Compound, System, Theory, Remark, Quadrupole coupling C_Q of ¹¹⁵In [MHz], Field-gradient asymmetry η
a-InGaZnO4 at a low density of 5.24 g/cm³, "In atom (bonded to 6 O; 3.94 Å from the defect) at an O vacancy (charge 0; the missing O was bonded to 2 In and 1 Ga; nearest metals In at 2.4 Å, In at 2.5 Å, Ga at 3.1 Å, Ga at 3.4 Å and In at 3.5 Å)", r2SCAN, "such values missed their lab check, which had only other elements; a learned potential made the glass", 144, 0.89